Calculated properties

DFT-HSE06 gives Tl2UF6 (Immm, no. 71) a maximum magnitude of the atomic-sphere moment μ(U) of 1.69 μ_B.

DFT-r2SCAN predicts that HfZrAs2S2 (Imm2, no. 44) has an imaginary part of the interband dielectric function at 0.5 eV of 14, an imaginary part of the interband dielectric function at 0.75 eV of 10, an imaginary part of the interband dielectric function at 1 eV of 9.1, an imaginary part of the interband dielectric function at 1.25 eV of 7.9, an imaginary part of the interband dielectric function at 1.5 eV of 8.2 and an imaginary part of the interband dielectric function at 2 eV of 20.

r²SCAN+U gives Cu3TiF8 (P1, no. 1) an average volume per atom of 12.8 Å³ per atom.

r²SCAN+rVV10 predicts that chromic anhydride (C2/c, no. 15) has a conduction-band effective mass at 7° from the normal to the (001) plane of 6.5 m₀ and an electron m* at 7° relative to the a axis of 18 m₀.

DFT-r2SCAN predicts that Pd2AuZn6 (P-62m) has a compression modulus of 124 GPa.

DFT-r2SCAN gives ZrIr5P (P4/mmm, no. 123) a stiffness coefficient c11 of 452 GPa, a stiffness coefficient c12 of 220 GPa, a stiffness coefficient c13 of 193 GPa, a stiffness coefficient c33 of 499 GPa, a stiffness coefficient c44 of 126 GPa and a stiffness coefficient c66 of 222 GPa.

DFT-r2SCAN gives Zr6PdAu5 (C2/m, no. 12) a ⟨V_Bader⟩(Zr) of 15.0 Å³, a ⟨V_Bader⟩(Pd) of 22.1 Å³ and a ⟨V_Bader⟩(Au) of 24.4 Å³.

r²SCAN+U shifted to the HSE06 gap gives Na2NiHfO4 (P2/m, no. 10) a refractive index at 589 nm nearly normal to the ab plane of 1.83, a refractive index along the b axis at 589 nm of 1.94 and a 589 nm refractive index along an indicatrix axis inclined at 8° to a of 1.94.